Calculated properties

## nitrogen solute at the Σ11[1-10](332) symmetrical tilt grain boundary in face-centered cubic copper, one solute atom per 1.20 nm²
r2SCAN results
remark: this method missed its lab check
segregation energy at the most stable site, relative to an interstitial site in bulk Cu (negative = favorable segregation): -0.72 eV